DD-RSH-CAM predicts that bismuth at the aluminum position in Al7BN8 (space group Cm) (ordered-alloy cell, site 4b, N coordination number 4, mean interatomic distance to these N atoms 1.88 Å) has a d_min(Bi–N), q = -1 of 2.15 Å, a distance of the Bi atom from the lattice site, charge -1 of 0.23 Å, a d_min(Bi–N), q = -2 of 2.17 Å and a distance of the Bi atom from the lattice site, charge -2 of 0.29 Å.